First-principles data

crystal, system, method, total Bader charge of the atoms originally in the adsorbate [e], work function change upon adsorption [eV]
MgCp2 adsorbed on bare Pd (111), "coverage 0.95 per nm², reacted: split into MgC5H5 (on Pd) and C5H5 (on Pd), 5 Mg-C bonds opened", r2SCAN+rVV10, 0.80, -0.67